## SiCl$_4$ on the P-dimer-terminated InP(100)-(2×2) surface with one H on each dimer, undissociated, 0.72 molecules/nm²
r2SCAN+rVV10 results
remark: at best metastable, as a reacted form is lower in r2SCAN+rVV10
closest nonbonded contact between adsorbate Cl and surface In: 3.77 Å
largest Si-Cl bond length change upon adsorption: 0.010 Å